crystal & case & method & remark & workfunction [eV] \\
\hline
nickel gallium telluride (Ni$_3$GaTe$_2$) & ultrathin sheet & LDA & - & 4.48 \\
Mn2Ga2Se5 & sheet, two layers, turned 180°, Se over a deeper Se & rVV10 & - & 4.24 \\
nickel telluride (NiTe) & ultrathin sheet, bilayer, 180° twist, Te above subsurface Te & LDA & doubtful & 4.81 \\
MnSeTe & ultrathin sheet, bilayer, 0° twist, Se atop Te & mTASK & doubtful & 4.61 \\
Mn2SSe2 & sheet & r2SCAN+rVV10 & doubtful & 5.66 \\
TaSe2 & sheet, two layers, parallel, Se over Ta & LDA & - & 4.97 \\
Co$_2$AsTe$_2$ & ultrathin sheet, 2L, θ = 180°, Te atop Te & OFR2 & - & 4.59 \\
Ni2SnTe2 & sheet, two layers, turned 180°, Te over Sn & TM & - & 4.88 \\
Ti$_2$PSe$_2$ & ultrathin sheet, bilayer, 0° twist, Se atop P & rVV10 & - & 5.46 \\
Ni$_3$GeTe$_2$ & ultrathin sheet, bilayer, 0° twist, Te atop Ge & r2SCAN+D3(BJ) & - & 4.36 \\
Ni2AsSe2 & sheet, two layers, turned 180°, Se over Se & HSE06+D3(BJ) & - & 5.48 \\
InSb$_2$Te$_4$ & ultrathin sheet, 2L, θ = 180°, Te atop Te & rev-vdW-DF2 & - & 4.83 \\
InSb$_2$Se & ultrathin sheet, 2L, parallel orientation, Sb eclipsing Sb & HSE03 & doubtful & 5.30 \\
indium oxide (In$_2$O) & ultrathin sheet, 2L, θ = 180°, In atop In & rev-vdW-DF2 & - & 4.30 \\
WSTe & ultrathin sheet, bilayer, 0° twist, S atop Te & r²SCAN & doubtful & 3.07 \\
GeSb$_2$Se$_4$ & ultrathin sheet, 2L, parallel orientation, Se eclipsing Se & HSE06 & doubtful: the k-mesh, or the interpolation on it, may be too coarse & 6.00 \\